| crystal | space group | method | ΔH$_f$ [eV atom⁻¹] |
|---|---|---|---|
| Lu3In2Ga7O18 | Cm | r2SCAN meta-GGA | -2.46 |
| Sr$_2$MgO$_2$F$_2$ | I4/mmm, no. 139 | r2SCAN meta-GGA | -3.40 |
| K$_2$Sn$_2$Ge$_2$O$_7$ | P$\bar{3}$m1, no. 164 | r2SCAN meta-GGA | -1.82 |
| ordered BaGe$_{0.5}$Si$_{0.5}$ | Amm2, no. 38 | r2SCAN+rVV10 | -0.64 |